Simulation summary

SevenNet-l3i5 (machine-learned potential) run on Ni2HfGe2 (I4/mmm) finished: V/N = 15.0 A^3/atom
OFR2 run on AlPt12Mo3 (P4/mmm, tetragonal), in the Cr3Pt12Al lattice finished: N(E) within ~0.4 eV of E_F = 0.853 states/eV per atom, spin polarization near the Fermi level = 20.88 %, highest spin magnetic moment among all atomic sites = 1.463 μB
PET-OMat-S (machine-learned potential) run on SrPdIn (P-62m) (remark: without LO-TO splitting) finished: ω_max(Γ) = 136 cm⁻¹
PET-OMat-S (machine-learned potential) run on ScIrCoSn (F-43m) finished: V/N = 16.2 A^3/atom